Computed values

SiO2(101) (α-cristobalite, single SiOH: 4.9 nm⁻²), C atom (in C9H23HfN3; bonded to 3 H and N; C-N 1.46 Å) of the adsorbed product of the step O-Hf(NEtMe)3* + H → O-Hf(NEtMe)2(NMeCHMe)* + H2 (earlier: Hf(NEtMe)4 binds at O-H and loses NEtMe as HNEtMe), coverage 0.61 × 10¹⁴ cm⁻² / PBEsol ΔSCF on r²SCAN+rVV10 geometries (remark: not checked against measurements; the product may have lower forms) / C 1s CLS referenced to C bonded to 3 H and N in free Hf(NMeEt)4, average of 4 like atoms 0.42 eV
fluorinated monoclinic HfO2(-111), with 18.3 F per nm², C atom (bonded to 3 H and O) of intact adsorbed SiMe3(OMe), coverage 0.76 per nm² / HSE06 ΔSCF on r²SCAN+rVV10 geometries (remark: not checked against measurements; the surface is metastable, as it has a lower form; a bond of the surface opens) / C 1s CLS relative to the C bound to 3 H and O in gas-phase SiMe3(OMe) 1.41 eV